Simulation summary

compound; symmetry; theory; formation energy [eV per atom]; lab value
HfBeAs; P63/mmc; DFT-r2SCAN; -0.41; -
Hf2NCl2; R-3m; rev-vdW-DF2; -1.77; -
LaB2C6; Pmmm; DFT-r2SCAN; -0.17; -
YMgIr4; F-43m; DFT-r2SCAN; -0.59; -
chalcopyrite ZnGeSb2; I-42d; r2SCAN+rVV10; -0.03; -
NaCuIn2S4; I-4; DFT-r2SCAN; -0.82; -
Zn2Fe(PO4)2; P-3; r2SCAN+U; -2.20; -
stannite Cu2ZnSiTe4; I-42m; r2SCAN+rVV10; -0.21; -
ThB2; P6/mmm; DFT-r2SCAN; -0.49; -
La2PI; R-3m; DFT-r2SCAN; -1.68; -
ZrPo3Cl6; P2; HSE06+D3; -1.18; -
CsY2S3; P-3m1; DFT-r2SCAN; -2.17; -
BiXeI3; R3m; r2SCAN+rVV10; -0.32; -
ordered Hf0.5Ti0.5Be; Fm-3m; DFT-r2SCAN; -0.12; -
LiNiAl2; R-3m; DFT-r2SCAN; -0.39; -
Th2OsSi3; Imm2; r2SCAN+rVV10; -0.74; -
AgAl2SbTe2; I-4m2; r2SCAN+rVV10; -0.32; -
NbSeS; P63mc; DFT-PBEsol; -1.01; -
Ba2HOI; Cmme; r2SCAN+rVV10; -2.06; -
TaNb4Te4; I4/m; DFT-r2SCAN; -0.43; -
Y2Zr3O9; P1; DFT-r2SCAN; -3.78; -
Hf3Rh4; R-3; DFT-r2SCAN; -0.94; -
LaNi2; I4/mmm; DFT-PBE; -0.28; LaNi2 (phase not stated): formation enthalpy = -59.9 kJ/mol
Ba2NbO2F3; I-4m2; r2SCAN+rVV10; -3.38; -